Computed values

freely suspended single-layer graphene, one impact of a neutral 25 eV Ar atom, incident along the normal, aimed at a point 0.1 Å from the highest C atom, on a line that passes 0.10 Å from C at the top and 1.36 Å from C at the top, slab at 0 K, depths below the host's highest atom, negative above it by r²SCAN molecular dynamics (remark: one trajectory, not a mean) → kinetic energy of the projectile (at 1.2 fs) 25.03 eV, kinetic energy of the projectile (at 7.1 fs) 24.80 eV, kinetic energy of the projectile (at 13.1 fs) 22.72 eV, kinetic energy of the projectile (at 19.8 fs) 14.13 eV, kinetic energy of the projectile (at 23.1 fs) 8.95 eV, kinetic energy of the projectile (at 33.3 fs) 0.88 eV
F-bearing amorphous SiO₂, rearranged, one impact of a neutral 50 eV Ar atom, incident along the normal, on a line that passes 0.81 Å from F at the top and 1.47 Å from Si 1.3 Å below the top, slab at 0 K, at the moment of the greatest force on the projectile by r²SCAN molecular dynamics (remark: the total energy wasn't well conserved; one trajectory, not a mean; a learned potential made the glass) → kinetic energy of the projectile 28.90 eV
bare Si(100), with buckled dimers (p(2×2)), one impact of a neutral 25 eV Br atom, incident along the normal, on a line that passes 1.79 Å from Si at the top and 0.84 Å from Si 1.4 Å below the top, slab at 0 K, depths below the host's highest atom, negative above it by r²SCAN molecular dynamics (remark: one trajectory, not a mean) → kinetic energy of the projectile (at 1.1 fs) 25.64 eV, kinetic energy of the projectile (at 9.1 fs) 26.10 eV, kinetic energy of the projectile (at 17 fs) 26.81 eV, kinetic energy of the projectile (at 24.8 fs) 27.32 eV, kinetic energy of the projectile (at 32.6 fs) 25.36 eV, kinetic energy of the projectile (at 38.5 fs) 21.76 eV
structurally rearranged model of a-Si₃N₄ with F and NH species, one impact of a neutral 25 eV He atom, incident along the normal, on a line that passes 1.77 Å from H 0.7 Å above the top and 1.30 Å from N at the top, slab at 0 K, depths below the host's highest atom, negative above it by r²SCAN molecular dynamics (remark: one trajectory, not a mean; a learned potential made the glass) → kinetic energy of the projectile (at 11.9 fs) 9.66 eV, kinetic energy of the projectile (at 13.1 fs) 10.46 eV, kinetic energy of the projectile (at 27.5 fs) 8.76 eV, kinetic energy of the projectile (at 42.1 fs) 13.38 eV, kinetic energy of the projectile (at 55 fs) 13.25 eV, kinetic energy of the projectile (at 70.4 fs) 13.56 eV